Calculated properties

Q: What does scalar-relativistic r²SCAN give for the Ni–Mo pair (neutral atoms, isolated) (lowest electronic state found, unrestricted calculation)?
A: The S² expectation value at an internuclear distance of 2 Å is 6.29 and the S² expectation value at an internuclear distance of 2.2 Å is 6.73.

Task: estimate the scalar-relativistic r²SCAN result for the Mg–S pair (neutral atoms, isolated) (lowest electronic state found, unrestricted calculation).
Answer: S² expectation value at an internuclear distance of 1.5 Å 0.00, S² expectation value at an internuclear distance of 1.6 Å 0.00, S² expectation value at an internuclear distance of 1.8 Å 0.00 and S² expectation value at an internuclear distance of 2 Å 0.00